DFT results

A surface Ru atom (bonded to H, O and 9 Ru; 1.1 Å below the adsorbate-free surface's top heavy atom; one of 3 alike) beside reacted SiH(NMe2)3 (split into C6H18N3Si (on O) and H (on Ru)) on Ru(0001)-p(2×2)-O (θ = 1/4, hcp sites) (areal coverage of 0.99 per square nanometer) was studied in r²SCAN+rVV10 (remark: other products may be lower), where its interatomic distance between bonded Ru and H atoms equals 1.89 Å, its interatomic distance between bonded Ru and O atoms equals 2.01 Å, its Ru-Ru bond length (min) equals 2.57 Å and its largest bond length d(Ru–Ru) equals 2.83 Å.